First-principles data

BaNi2Bi2 (I4/mmm) by r²SCAN => g(E_F) 0.56 per eV per atom